Computed values

S substituting for Ni at the Σ5 (210)[001] symmetric tilt grain boundary in NiAl with the CsCl structure, substituting on the most compressed Ni site, one solute atom per 0.73 nm² / DFT-r2SCAN (remark: not checked against measurements) / energy change on moving the solute from a substitutional site in bulk NiAl to the segregation site -1.19 eV